Simulation summary

At the DFT-r2SCAN level, AlB3N3As in Pm, no. 6 shows a mean distance from the N site to its first shell of neighbours of 1.755 Å.

According to DFT-r2SCAN, GaAlB2N4 in Cm, no. 8 has a mean distance from the N site to its first shell of neighbours of 1.630 Å.

At the DFT-r2SCAN level, InGaB2N3Sb in Cm shows a mean distance from the N site to its first shell of neighbours of 1.666 Å.